Compound	Space group	Theory	Remark	Enthalpy of mixing ΔH$_{mix}$ from the Pm end members Hf$_2$SSe$_2$Te and Ti$_2$SSe$_2$Te [meV/atom]
HfTi$_3$S$_2$Se$_4$Te$_2$	Cm	vdW-DF-C09	doubtful: it includes the strain energy of another functional's geometry	14.08